Computed values

Calculations on Cu(P(CH3)3)(acac) adsorbed on Al-terminated θ-CuAl2(001) precovered with 1.6 acac per nm² (1.83 nm² cell, acac: acetylacetonate) with rev-vdW-DF2 (remark: the surface itself rearranges; an adsorbed state may be short-lived; it may split as it lands) yield an adsorbate Cu–P bond length of 2.28 Å and a maximum C–P bond distance in the adsorbate of 1.84 Å.
With LAK on r2SCAN geometries, we obtain for an O atom (neighbours Ga at 1.94 Å (which has 5 O), In at 2.14 Å (6 O), Zn at 2.14 Å (4 O), In at 2.17 Å (6 O); 4.0 Å from the defect) at an O vacancy holding one H (charge +1; as H on metal; the missing O was bonded to 2 Ga and 1 Zn; nearest metals Ga at 1.7 Å, Ga at 1.7 Å, Zn at 2.6 Å, Ga at 3.5 Å and Zn at 3.5 Å) in amorphous In-Ga-Zn oxide (In:Ga:Zn = 2:3:1) (remark: such values missed their lab check; a learned potential made the glass; includes a lasting rearrangement of the glass) a NQCC C_Q for ¹⁷O of -1.86 MHz and a quadrupole asymmetry parameter η of 0.54.